Calculations on a copper-site vacancy in CuAl2AsSe2 (space group I-4m2, #119) with the study of a defect (r2SCAN, against HSE06's band edges) yield an E_f(defect) at E_F = (E_V + E_C)/2 for the most favorable chemical potentials of 0.08 eV.